Simulation summary

ScPt5 [C2/m] by r2SCAN -> Re(ε) at 633 nm -2.8, imaginary part of the relative permittivity at 633 nm 24